Calculated properties

ScNbSe4 [P2/m] by PBE+D3(BJ) => mean interlayer d-spacing 5.888 angstrom
Si5C3 [P-43m, No. 215] by MEAM (force field) => Hill-averaged shear modulus G_H 85.48 GPa, modulus of elasticity (Hill average) 215.5 GPa, mixing enthalpy (reference states: Si and C, both in space group Fd-3m) 50.33 meV/atom, Hill-averaged Poisson ratio 0.261, Vickers hardness predicted by an empirical model 12.91 GPa, longitudinal acoustic velocity (polycrystalline average) 9.607 km s⁻¹
SnGeS4 [P2/m], sheet, 1 layer by PBE0@PBE => calculated VBM–CBM gap 2.5 eV
alpha-germanium(II) selenide, 2D form, 1-layer slab by PET-OMat-S (machine-learned potential) (remark: doubtful: it includes the strain energy of another functional's geometry) => ΔE_f -0.2 eV/atom
CuAl2(0001) surface [P-3m1, No. 164], film thickness 6.2 Å by optB88-vdW => E_vac − E_F 4.5 eV
Co3La2(110) surface [Cmce, No. 64], film thickness 4.3 Å by DFT-r2SCAN (remark: doubtful: it includes the strain energy of another functional's geometry) => surface energy 0.6 J/m2
ZrZn2Ga [P4/mmm] by DFT-PBEsol => average DOS within approximately ±0.4 eV of the Fermi level 0.327 states/eV per atom
In2Te2S, 2D form by DFT-PBE => lattice parameter along the a axis 4.097 angstrom, mean nearest-neighbour (NN) spacing 2.881 angstrom, distance between the outermost atomic planes 6.691 angstrom, S–neighbour distance averaged over the 3 closest atoms 2.901 angstrom, Te–neighbour distance averaged over the 3 closest atoms 2.877 angstrom
AlInAsSb [R3m, No. 160] by DFT-PBE => volume per atom 30 Å3/atom
Sn2Si2S4Te3Se, sheet by DFT-PBE => mean nearest-neighbour (NN) spacing 2.501 angstrom, distance between the outermost atomic planes 3.283 angstrom, lattice parameter along the a axis 7.047 angstrom, lattice constant b 13.39 angstrom, Se–neighbour distance averaged over the 3 closest atoms 2.564 angstrom, Te–neighbour distance averaged over the 3 closest atoms 2.870 angstrom
GaAlIn10N12 [I-42m, No. 121] by GFN1-xTB (tight binding) => bulk modulus 80 GPa
AlGaBAs3 [P3m1, No. 156], point defect Zn(Ga), sublattice concentration 1/9 by PET-OMat-S (machine-learned potential) => substitutional energy 0.4 eV